[DFT-PBEsol] ordered MgSn0.5Si0.5N2 (I-42m, tetragonal): hole effective mass (harmonic mean over directions) = 1.349 m_0, shear modulus (VRH average) = 78.50 GPa, modulus of elasticity (Hill average) = 201.9 GPa, C11 = 212.4 GPa, C12 = 148.8 GPa
[DFT (r2SCAN)] SrSnF6 (Fm-3m) (remark: doubtful): hole effective mass (harmonic mean over directions) = 6.066 m_0
[TASK] YAgOS (R-3m, rhombohedral): hole effective mass (harmonic mean over directions) = 1.448 m_0
[DFT-PBEsol] ordered Ga0.2Al0.8As0.8P0.2 (I-4m2, tetragonal): hole effective mass (harmonic mean over directions) = 0.242 m_0, shear modulus (VRH average) = 41.33 GPa, modulus of elasticity (Hill average) = 104.7 GPa, C11 = 138.1 GPa, C12 = 30.31 GPa
[mBJ] ordered CdAlSi0.5Ge0.5N3 (P1, triclinic): hole effective mass (harmonic mean over directions) = 1.711 m_0
[DFT-PBEsol] ordered HfSn0.5Ge0.5O4 (C222, orthorhombic): hole effective mass (harmonic mean over directions) = 2.440 m_0, shear modulus (VRH average) = 51.27 GPa, modulus of elasticity (Hill average) = 140.4 GPa, largest normal-mode wavenumber at the simulation cell's Brillouin-zone center = 815.5 cm^-1, HfSnO4–HfGeO4 mixing energy (I-4m2 endmembers as reference) = 5.823 meV/atom, Poisson's ratio (Hill) = 0.369
[mTASK] LiHgBr3 (C2/m): hole effective mass (harmonic mean over directions) = 1.333 m_0
[DFT-PBEsol] ordered Ga0.25Al0.75P0.75Sb0.25 (Cm, monoclinic) (remark: doubtful: the gap is so narrow that the bands may be inverted): hole effective mass (harmonic mean over directions) = 0.306 m_0